Calculated properties

r2SCAN + T-matrix and Boltzmann transport predicts that interstitial Ni in cubic diamond (C) (q = +1, 1 unpaired spin, defect density 1e20 cm⁻³, without phonon-carrier scattering) (remark: this method missed its lab check on dopants that give free carriers; leaves out scattering by the defect's spin or reorientation; rough, as its electronic state depends on the k-points; rough, as an atom is too loosely held to be harmonic) has a mean phonon-defect scattering rate from the force-constant change alone (4 THz) of 41 ns⁻¹, a mean phonon-defect scattering rate from the force-constant change alone (6 THz) of 330 ns⁻¹, a mean phonon-defect scattering rate from the force-constant change alone (8 THz) of 280 ns⁻¹, a mean phonon-defect scattering rate from the force-constant change alone (12 THz) of 250 ns⁻¹, a mean phonon-defect scattering rate from the force-constant change alone (16 THz) of 200 ns⁻¹ and a mean phonon-defect scattering rate from the force-constant change alone (24 THz) of 200 ns⁻¹.